DFT (LDA) run on Hf₃Se₄Te₂ (C2/m) finished: electronic DOS in a window of about ±0.4 eV centered on the Fermi energy = 0.203 states/eV per atom
SOGGA run on LaAu2Ag2 (I4/mmm) finished: electronic DOS in a window of about ±0.2 eV centered on the Fermi energy = 0.410 states/eV per atom
DFT-PBEsol run on Cs2SiAsP (Ima2) finished: CBM effective mass = 0.54 m_0
DFT-PBEsol run on SnSi₂Ge₄C (Pm) finished: ΔH_f = 0.3 eV atom⁻¹